Crystal & Symmetry & Case & Functional & Remark & Result \\
\hline
hydroxylated α-cristobalite SiO2(101) (single silanols, 4.9 OH/nm²) & - & band of the Hf-N stretch of N bonded to two C and Hf (mixed with the torsion of CH3 bonded to C; the 3rd highest in wavenumber of 3 such; 2 modes per cell) at the reacting site after the step O-H* + Hf(NEtMe)4 → O-Hf(NEtMe)3* + HNEtMe, A_cell = 1.6 nm² & rev-vdW-DF2 & such values missed their lab check in r2SCAN+rVV10; the product may have lower forms; less sure, as it couples to atoms that were held & harmonic vibrational frequency (intensity-weighted average) 296 cm⁻¹ \\
diamond cubic Si & Fd-3m & C on Si's site next to a vacancy of Si, charge -2, C1 but nearly Cs symmetry, local vibrational mode: the highest of 2 & RPBE at r²SCAN's lattice & the ground state's spin is unsure & harmonic vibrational frequency (64-site supercell, single k-point) 766 cm⁻¹ \\